Calculated properties

[rev-vdW-DF2] Ni(tmeda)Cl2 adsorbed on Al/Ni-terminated NiAl(110) precovered with 7.3 CH3 per nm², 1.64 nm² cell, tmeda: tetramethylethylenediamine: shortest Cl–Al bond length between adsorbate and surface = 2.40 angstrom, largest Ni-N bond length inside the adsorbate = 2.10 angstrom, d_C–N of the adsorbed species = 1.48 angstrom, C–C bond distance in the adsorbate = 1.52 angstrom, d_Ni–Cl of the adsorbed species = 2.29 angstrom